Ru(cymene)(chd) adsorbed on Ru(0001) precovered with 5.0 H per nm², 1.59 nm² cell, chd: 1,3-cyclohexadiene, cymene: p-cymene / rev-vdW-DF2 (remark: the search may have missed a lower arrangement of the layer) / minimum adsorbate–surface C–Ru distance: 2.27 Å / minimum adsorbate–surface H–Ru distance: 1.93 Å / length of the longest Ru-C bond within the adsorbed species: 2.33 Å / max. C-C bond length (adsorbate): 1.54 Å / internal C-H bond length of the adsorbate: 1.15 Å